{"formula": "γ-MgAgSb", "xc": "phonons alone in r2SCAN, at 300 K", "mean free path of conduction electrons at room temperature with the r2SCAN meta-GGA [nm]": 17.2}
{"formula": "K3HTe", "sg": "Pm-3m", "xc": "r2SCAN+rVV10", "volume [Å3/atom]": 29.6}
{"formula": "MgGa2", "sg": "P-62m", "xc": "DFT-PBEsol", "ρ [g/cm³]": 4.95, "density of states at the Fermi level [per eV per atom]": 0.30}
{"formula": "Cu3AuB4Se8", "sg": "P-4", "xc": "r2SCAN+rVV10", "total magnetic moment per atom [μ_B/atom]": 0.00}
{"formula": "GeO2", "sg": "P-31m", "xc": "DFT (r2SCAN)", "ρ [g/cm³]": 6.34, "crystal binding energy relative to isolated atoms [eV per atom]": 4.88, "expt.": "GeO2 (phase not stated): cohesive energy 5.01 eV per atom (heats of formation); GeO2 (α): density 6.239 g/cm³"}
{"formula": "Mg3In5Al4C4", "sg": "P-3m1", "xc": "r2SCAN+rVV10", "ΔHf [eV per atom]": -0.11}
{"formula": "PtCuAl4", "sg": "P4/mmm", "xc": "DFT (r2SCAN)", "total magnetic moment per atom [μ_B/atom]": 0.00}
{"formula": "HgGaBSe4", "sg": "Pc", "xc": "DFT (r2SCAN)", "optical dielectric constant": 8.23}
{"formula": "W2NiB2", "sg": "Immm", "xc": "r2SCAN, from the optical spectrum", "plasma frequency ωp of the free electrons [eV]": 3.51}
{"formula": "TaMn2B4", "sg": "Immm", "xc": "r2SCAN, from the Fermi surface", "directionally averaged Drude plasma energy [eV]": 3.99}
{"formula": "A15 Nb3Sn", "sg": "Pm-3n", "xc": "DFT (r2SCAN)", "ρ [g/cm³]": 8.85, "formation energy with respect to competing phases [meV atom⁻¹]": -69, "crystal binding energy relative to isolated atoms [eV per atom]": 5.87, "density of states at the Fermi level [per eV per atom]": 1.38, "expt.": "density 8.92 g/cm³"}
{"formula": "NaSrSn", "sg": "P63/mmc", "xc": "r2SCAN+rVV10", "ΔHf [eV per atom]": -0.45}
{"formula": "VCr2AlC2", "sg": "P63/mmc", "xc": "DFT (r2SCAN)", "volume [Å3/atom]": 10.8}
{"formula": "NbO2Cl", "sg": "Ama2", "xc": "optB86b-vdW", "total magnetic moment per atom [μ_B/atom]": 0.00}
{"formula": "Ca2MgPd3", "sg": "R-3m", "xc": "DFT-PBEsol", "bulk resistivity at room temperature [μΩ-cm]": 8.1}
{"formula": "BiPSeS3", "sg": "P-1", "xc": "r2SCAN+D4", "ΔHf [eV per atom]": -0.35}
{"formula": "CsPdPtSe3", "sg": "C2/m", "case": "gap: own, wavelength: 589, thickness: 500", "xc": "r2SCAN+rVV10", "computed optical absorption edge minus bandgap [eV]": 0.09, "computed Kane energy at the minimum direct band gap [eV]": 0.40, "polarization anisotropy of the absorption onset [eV]": 0.17, "abs. coeff. (589 nm) [per μm]": 34.74, "theoretical maximum solar cell efficiency for a film 500 nm thick [%]": 30.6, "index of refraction at 589 nm": 3.13}
{"formula": "Cs3In4Ga4Sn", "sg": "I-4m2", "xc": "DFT (r2SCAN)", "ρ [g/cm³]": 5.34, "formation energy with respect to competing phases [meV atom⁻¹]": 91, "crystal binding energy relative to isolated atoms [eV per atom]": 2.36, "density of states at the Fermi level [per eV per atom]": 0.43}
{"formula": "LiTiO2", "sg": "I41/amd", "xc": "r2SCAN, for the best-conducting or the mean polarisation", "lowest plasmon energy ħω_p (highest-conductivity or averaged polarization) [eV]": 2.42}
{"formula": "Ti6NbMo", "sg": "R-3m", "xc": "DFT (r2SCAN)", "ρ [g/cm³]": 5.81, "formation energy with respect to competing phases [meV atom⁻¹]": 80, "crystal binding energy relative to isolated atoms [eV per atom]": 4.98, "density of states at the Fermi level [per eV per atom]": 1.42}
{"formula": "LaBi3O4Cl4", "sg": "Amm2", "xc": "hybrid DFT (HSE06)", "total magnetic moment per atom [μ_B/atom]": 0.00}
{"formula": "MgCuGa", "sg": "P63/mmc", "xc": "DFT-PBEsol", "volume [Å3/atom]": 15.5}
{"formula": "SnBrF", "sg": "Pnma", "xc": "r2SCAN+rVV10", "computed E_gap [eV]": 3.21}
{"formula": "LiZr2N3", "sg": "Immm", "xc": "DFT (r2SCAN)", "optical dielectric constant": 8.90, "lowest zone-centre optical mode frequency [cm⁻¹]": 152, "maximum phonon frequency ω_max at Γ (with NAC) [cm⁻¹]": 723, "mean wavenumber of the polar vibrational modes [cm⁻¹]": 235}